Computed values

crystal & symmetry & theory & bulk modulus B$_0$ [GPa] \\
\hline
NiTe$_2$O$_5$ & No. 60 & r²SCAN+U & 74 \\
La$_3$SnC & No. 221 & r²SCAN+rVV10 & 67 \\
Ag$_2$BeSiO$_4$ & No. 7 & DFT (r2SCAN) & 138 \\
Ru$_4$Ta$_5$O$_{18}$ & No. 136 & DFT (r2SCAN) & 264 \\